DFT results

LiNbO3-type MgTiO3 in R3c
functional: r²SCAN+D3(BJ)
remark: doubtful: it includes the strain energy of another functional's geometry
enthalpy of formation: -3.3 eV/atom
observed: MgTiO3 (geikielite, rhombohedral, R-3): formation enthalpy -1573 kJ/mol (298 K)

hexagonal KLuPo2 in P63/mmc
functional: PET-MAD-S 1.6 (machine-learned potential)
lowest ω_opt(Γ) (< 0 if imaginary): 21.84 cm⁻¹

orthorhombic lutetium orthoniobate in Cmc21
functional: DFT (PBEsol)
me*: 1.49 m_e

cubic boron monoarsenide in F-43m, under biaxial strain of +2% in the (110) plane, other dimensions fixed
functional: GFN1-xTB (tight binding)
E(ε) − E(0): 12.55 meV per atom
average in-plane stress (tensile positive): 7.332 GPa